When one Cl atom on free-standing graphene with a single C vacancy whose 3 rim atoms are replaced by N is calculated with transition-state theory on r²SCAN+rVV10 (remark: not checked against measurements; bonds of the sheet break open; the atom probably desorbs more easily than it passes; rough, by a factor of ten or more; no tunnelling), the log10 of the rate of crossing the barrier through the sheet in s⁻¹ (from where it lands, 25 °C) is -83.8, the log10 of the prefactor for crossing the barrier through the sheet in s⁻¹ (from where it lands, 25 °C) is 11.7, the log10 of the rate of crossing the barrier through the sheet in s⁻¹ (from where it lands, 400 °C) is -30.5 and the log10 of the prefactor for crossing the barrier through the sheet in s⁻¹ (from where it lands, 400 °C) is 11.8. When one P atom on free-standing monolayer 1H-WSe2 with a double Se vacancy spanning both faces at minimum separation is calculated with transition-state theory on rev-vdW-DF2 on r²SCAN+rVV10 geometries (remark: not checked against measurements; bonds of the sheet break open; only between two bound sites, not for getting free; leaving the opening costs more; rough, by a factor of ten or more; no tunnelling), the log10 of the rate of crossing the barrier through the sheet in s⁻¹ (from where it lands, 25 °C) is -10.0 and the log10 of the rate of crossing the barrier through the sheet in s⁻¹ (from where it lands, 400 °C) is 2.7. When one Cl atom on free-standing monolayer 1H-WSe2 with a double Se vacancy spanning both faces at minimum separation is calculated with transition-state theory on r²SCAN+rVV10 (remark: not checked against measurements; bonds of the sheet break open; rough, by a factor of ten or more; no tunnelling), the log10 of the rate of crossing the barrier through the sheet in s⁻¹ (from where it lands, 25 °C) is -41.7, the log10 of the prefactor for crossing the barrier through the sheet in s⁻¹ (from where it lands, 25 °C) is 12.6, the log10 of the rate of crossing the barrier through the sheet in s⁻¹ (from where it lands, 400 °C) is -11.4 and the log10 of the prefactor for crossing the barrier through the sheet in s⁻¹ (from where it lands, 400 °C) is 12.6. We ran transition-state theory on HSE06-D3(BJ) on r²SCAN+rVV10 geometries on one H2S molecule on free-standing monolayer h-BN with a ten-atom hole (two fused rings) whose 8 rim atoms each carry one H (the relaxed defect's two sides differ, and one is called the upper) (remark: not checked against measurements; rough, by a factor of ten or more; no tunnelling) and found that its log10 of the rate of crossing the barrier through the sheet in s⁻¹ (per opening, from the gas at 1 bar, 25 °C) is -2.0 and its log10 of the rate of crossing the barrier through the sheet in s⁻¹ (per opening, from the gas at 1 bar, 400 °C) is 2.3. When one He atom on free-standing monolayer h-BN with a divacancy is calculated with transition-state theory on HSE06-D3(BJ) on r²SCAN+rVV10 geometries (remark: not checked against measurements; rough, by a factor of ten or more; no tunnelling), the log10 of the rate of crossing the barrier through the sheet in s⁻¹ (per opening, from the gas at 1 bar, 25 °C) is -19.3 and the log10 of the rate of crossing the barrier through the sheet in s⁻¹ (per opening, from the gas at 1 bar, 400 °C) is -4.8. When one Si atom on free-standing monolayer 1H-WS2 with a double S vacancy spanning both faces at minimum separation is calculated with transition-state theory on rev-vdW-DF2 on r²SCAN+rVV10 geometries (remark: not checked against measurements; bonds of the sheet break open; rough, by a factor of ten or more; no tunnelling), the log10 of the rate of crossing the barrier through the sheet in s⁻¹ (from where it lands, 25 °C) is -36.5 and the log10 of the rate of crossing the barrier through the sheet in s⁻¹ (from where it lands, 400 °C) is -9.0. We ran transition-state theory on r²SCAN+rVV10 on one H atom on free-standing monolayer h-BN, 21.8° tilt grain boundary (pentagons and heptagons, B–B bonds) (the relaxed defect's two sides differ, and one is called the upper) (remark: not checked against measurements; the atom probably desorbs more easily than it passes; rough, by a factor of ten or more; no tunnelling) and found that its log10 of the rate of crossing the barrier through the sheet in s⁻¹ (from where it lands from above, 25 °C) is -16.3, its log10 of the prefactor for crossing the barrier through the sheet in s⁻¹ (from where it lands from above, 25 °C) is 11.8, its log10 of the rate of crossing the barrier through the sheet in s⁻¹ (from where it lands from above, 400 °C) is 0.2 and its log10 of the prefactor for crossing the barrier through the sheet in s⁻¹ (from where it lands from above, 400 °C) is 12.6. When a lone S atom on unsupported graphene having a 21.8° tilt boundary of pentagon-heptagon defects is calculated with transition-state theory on RPBE-D3(0) on r²SCAN+rVV10 geometries (remark: not checked against measurements; bonds of the sheet break open; a lower site may be missing; the atom probably desorbs more easily than it passes; rough, by a factor of ten or more; no tunnelling), the log10 of the rate of crossing the barrier through the sheet in s⁻¹ (from where it lands, 25 °C) is -68.2 and the log10 of the rate of crossing the barrier through the sheet in s⁻¹ (from where it lands, 400 °C) is -23.4.